{"compound": "LiCa4Sc3", "space_group": "Cmmm, #65", "method": "DFT-PBEsol", "mean interatomic distance between lithium and its 8 nearest neighbouring atoms [Å]": 3.372}